r²SCAN, with a core hole predicts that YRh₂Si₂ (space group I4/mmm) (element: Rh) has an average Rh 3d5/2 core-electron binding energy (CEBE) in the core-hole approach of 307.63 eV and a range of Rh 3d5/2 core-level binding energies across sites of 0.00 eV.